Simulation summary

When a neutral Sb vacancy (next to 2 Al and 2 Ga) in Ga5AlAs4Sb2 [Pmm2] (24-atom cell) is calculated with PBEsol, the calculated gap between filled and empty levels is 0.000 eV. We ran r2SCAN on a sheet of AlB2N3 [P6_3/mcm, hexagonal] (1 monolayer) and found that its ionization potential is 5.65 eV. When CuTeSe [P2_13, cubic] is calculated with PET-MAD-S 1.6 (machine-learned potential), the formation energy is -0.08 eV per atom. When the (110) surface of TiRuCoGe [F-43m] (8.4 Å film) is calculated with HSE06 (remark: doubtful: it includes the strain energy of another functional's geometry), the surface energy is 2.17 J/m². When TaSiGe2 [P-4m2, tetragonal] is calculated with BEEF-vdW, the volume is 24.2 Å³ per atom. When the (0001) surface of MnFe3 [P63/mmc] (7.8 Å film) is calculated with HSE06, the net magnetic moment is 3.30 μB per atom. When a neutral In vacancy (next to 8 In and 4 Sc) in Sc2In3 [P4/m] (30-atom cell, Sc-rich) is calculated with r2SCAN+SOC (remark: doubtful: it includes the strain energy of another functional's geometry), the formation energy is -0.09 eV. When a substitutional Pd dopant (site 2 of 2) in gold [C2/m, monoclinic] (1/27 substitution) is calculated with HSE03 (remark: doubtful), the density of states within about 0.4 eV of the Fermi level is 0.205 states/eV per atom. When a Mn dopant on a vanadium site (12-fold site) in V3Mo3B4 [C2, monoclinic] (1/9 substitution) is calculated with PBEsol, the density of states within about 0.4 eV of the Fermi level is 0.470 states/eV per atom, the spin polarisation near the Fermi level is 2.89 %, the net spin moment of the cell is 2.08 μB and the largest spin moment on one atom is 1.704 μB. We ran PBEsol on Y6In2C [Fm-3m] and found that its bulk modulus is 62 GPa. We ran HSE06 on La3AgO6 [P2/m] and found that its lattice constant a is 3.956 Å, its lattice constant b is 5.736 Å, its lattice constant c is 6.992 Å, its density is 6.683 g/cm³, its mean distance to the nearest neighbour is 2.169 Å and its β of the conventional cell is 103.6 °. When the (010) surface of NaSnF2Br [P21/m] (8.1 Å film) is calculated with PBEsol, the mean distance to the nearest neighbour is 2.310 Å, the distance between the film's outermost nuclei is 6.295 Å and the shortest distance between two atoms is 2.101 Å. We ran PBEsol on CaNi2Al2 [Fmmm, orthorhombic] and found that its volume is 16.3 Å³ per atom. We ran HSE06 on the (001) facet of YSeO3F [P2_1/c, monoclinic] (10.6 Å slab) and found that its ionization potential is 8.22 eV. We ran r2SCAN+SOC on the (110) facet of VCrFe2 [F-43m, cubic] (4.0 Å slab) (remark: doubtful) and found that its net magnetic moment is 0.91 μB per atom. When the (100) facet of CaPd2PAs [I4mm, tetragonal] (6.3 Å slab) is calculated with r2SCAN, the work function is 3.99 eV. When Sc2TaNbO8 [I-4, tetragonal] is calculated with AK13, the mean electron effective mass is 2.76 electron masses. When ZnAu2F8 [P2_1/c, monoclinic] is calculated with r2SCAN+D4, the calculated widest gap near the Fermi level is 2.307 eV and the calculated gap between filled and empty levels is 2.307 eV. When CaFeO3 [Pnma] is calculated with r2SCAN+SOC, the net magnetic moment is 0.78 μB per atom. When a Ga dopant on a Sn site in Pt2SnSi2 [P6_3/mmc, hexagonal] (1/8 substitution) is calculated with PBEsol, the density of states within about 0.4 eV of the Fermi level is 0.301 states/eV per atom. We ran HSE06 on RbTl3La2In2O8 [C2/m, monoclinic] and found that its formation energy is -1.77 eV per atom. When the (101) facet of Ti5Mn4Fe [P4/mmm, tetragonal] (11.5 Å slab) is calculated with r2SCAN (remark: doubtful), the mean distance to the nearest neighbour is 2.580 Å, the distance between the film's outermost nuclei is 11.76 Å and the shortest distance between two atoms is 2.482 Å. When a Ni dopant on a Cu site (next to 4 Cu, 2 Ge and 6 Zn) in Cu6Zn5Ge [P2/m, monoclinic] (1/12 substitution) is calculated with BEEF-vdW, the substitution energy is -0.43 eV. We ran AM05 on a neutral Ag vacancy (site 3 of 3) in Pt7Ag5 [C2/m] (36-atom cell) and found that its density of states within about 0.4 eV of the Fermi level is 0.718 states/eV per atom.